{"formula": "FeRh₄ZnIn₂", "sg": "No. 123", "xc": "PBEsol+DMFT", "largest lasting moment of a d shell in the paramagnet [μB]": 3.042, "largest instantaneous moment of a d shell [μB]": 3.157}
{"formula": "TlFeBr₃", "sg": "No. 62", "xc": "PBEsol+DMFT", "largest lasting moment of a d shell in the paramagnet [μB]": 3.882, "largest instantaneous moment of a d shell [μB]": 3.898}
{"formula": "φ-Mn₃Al₁₀", "case": "Re_Mn defect, site fraction 1/6", "xc": "PBEsol+DMFT", "largest lasting moment of a d shell in the paramagnet [μB]": 1.116, "largest instantaneous moment of a d shell [μB]": 2.182}
{"formula": "MnNiS₄", "sg": "No. 74", "case": "N_S defect (next to 2 Mn and 1 Ni), 12.5% N-doped", "xc": "PBEsol+DMFT", "remark": "not the ground state", "largest lasting moment of a d shell in the paramagnet [μB]": 2.476, "largest instantaneous moment of a d shell [μB]": 2.876}
{"formula": "Pd2MnTe4", "sg": "I41/amd", "case": "Se substituting for Te, 1 in 16", "xc": "PBEsol+DMFT", "largest lasting moment of a d shell in the paramagnet [μB]": 3.545, "largest instantaneous moment of a d shell [μB]": 3.712}
{"formula": "Ti2MnTe6", "sg": "P-3m1", "xc": "PBEsol+DMFT", "largest lasting moment of a d shell in the paramagnet [μB]": 3.140, "largest instantaneous moment of a d shell [μB]": 3.367}
{"formula": "CoPd₂Ni₅", "sg": "No. 71", "xc": "PBEsol+DMFT", "largest lasting moment of a d shell in the paramagnet [μB]": 1.398, "largest instantaneous moment of a d shell [μB]": 1.802, "mass enhancement of the quasiparticles": 2.805}
{"formula": "NbZnGa(001) slab", "sg": "No. 129", "case": "film thickness 13.6 Å", "xc": "PBEsol+DMFT", "largest lasting moment of a d shell in the paramagnet [μB]": 0.247, "largest instantaneous moment of a d shell [μB]": 1.822, "mass enhancement of the quasiparticles": 1.175}
{"formula": "CsMnBiCl₆", "sg": "No. 149", "xc": "PBEsol+DMFT", "largest lasting moment of a d shell in the paramagnet [μB]": 4.872, "largest instantaneous moment of a d shell [μB]": 4.885}
{"formula": "La₂NiO₄", "sg": "No. 64", "case": "Pb_La defect, 25% Pb-doped", "xc": "PBEsol+DMFT", "largest lasting moment of a d shell in the paramagnet [μB]": 1.424, "largest instantaneous moment of a d shell [μB]": 1.654}
{"formula": "Hf₂ZrCr₂N₅", "sg": "No. 166", "case": "neutral Nᵢ defect, supercell size: 40 atoms", "xc": "PBEsol+DMFT", "largest lasting moment of a d shell in the paramagnet [μB]": 2.761, "largest instantaneous moment of a d shell [μB]": 3.022}
{"formula": "full-Heusler Co₂FeAl", "case": "vanadium replacing Al, 25% V-doped", "xc": "PBEsol+DMFT", "largest lasting moment of a d shell in the paramagnet [μB]": 2.518, "largest instantaneous moment of a d shell [μB]": 2.724}